Calculated properties

1. TiMnGa₄ (P4/mmm), vanadium atom occupying a Ti lattice site, 1 in 4: GGA-PBEsol substitution energy 0.47 eV
2. Hf₂CoN₂(001) (I4/mmm), 11.6 Å film: DFT-LDA (remark: doubtful: it includes the strain energy of another functional's geometry) surface energy 1.97 J/m²
3. W₂IrPt(110) (P4/mmm), 7.7 Å film: r²SCAN density of states within about 0.2 eV of the Fermi level 0.708 states/eV per atom
4. Y₃PSb₂(100) (I4/mmm), 6.3 Å film: PET-OMAD-S (machine-learned potential) surface energy 1.22 J/m²
5. Y₂Pt₃CuGe₄ (C222), Ir atom occupying a Pt lattice site (Ir(Pt)) (4-fold site), 1 in 9: BEEF-vdW (remark: doubtful: it relaxed to a cell whose proportions differ from the given one's by over 8%) substitution energy 0.49 eV
6. Ca₂Ga₂O₅ (Ima2): r²SCAN formation energy -2.66 eV per atom
7. Ta₉Re₂Si₁₆ (P1), far pair: HSE (remark: doubtful: it includes the strain energy of another functional's geometry) interaction energy of the pair (negative for attraction) -0.370 eV
8. Mo₂Pd₃(110) (I4/mmm), 7.7 Å film: PET-OMat-S (machine-learned potential) surface energy 2.03 J/m²
9. HfIrCoAl (F-43m): HISS calculated band gap 0.00 eV
10. InBr₃ (C2/m), two-dimensional crystal, 1 layer: PBEsol+D3 electron affinity 4.25 eV
11. PdAsS (P2₁3), P atom occupying a S lattice site (P(S)), 1 in 8: GGA-PBEsol density of states within about 0.4 eV of the Fermi level 0.427 states/eV per atom
12. Pb5S3Se2 (I4/mmm): GGA-PBEsol shear modulus (Hill average) 31.70 GPa, Young's modulus (Hill average) 80.27 GPa, elastic constant C11 97.46 GPa, elastic constant C12 59.61 GPa, elastic constant C13 14.12 GPa, elastic constant C33 144.2 GPa
13. InAlGaP₂As (C2): GFN1-xTB (tight binding) longitudinal speed of sound in a polycrystal 5.082 km/s, transverse speed of sound in a polycrystal 2.635 km/s, elastic Debye temperature 307.4 K
14. GdPt2Si2 (P4/nmm): HSE density of states within about 0.4 eV of the Fermi level 0.365 states/eV per atom, spin polarisation near the Fermi level -1.19 %, largest spin moment on one atom 7.130 μB
15. orthorhombic AgCNS (Pnnm), Se atom occupying an Ag lattice site (Se(Ag)), 1 in 8: HSE (remark: doubtful: it includes the strain energy of another functional's geometry) substitution energy 2.29 eV
16. Nb₃C₂(0001) (R-3c), 15.0 Å film: r2SCAN+SOC calculated band gap 0.00 eV